{"compound": "InP (F-43m) with Sb on 6.25% of the P sites (1.2×10²¹ cm⁻³)", "system": "periodic array of neutral dopants, at the undoped r2SCAN+rVV10 lattice, no spin-orbit coupling", "method": "r2SCAN", "remark": "not checked against measurements", "mean energy of the Sb p level in the valence band relative to the VBM [eV]": -0.90, "bottom of the Sb p level in the valence band (above the valence band edge) [eV]": -1.14, "top of the Sb-p-derived valence-band states above the valence band maximum [eV]": -0.77, "Sb p level filling (valence band) [%]": 100, "share on Sb of the Sb p level in the valence band [%]": 30}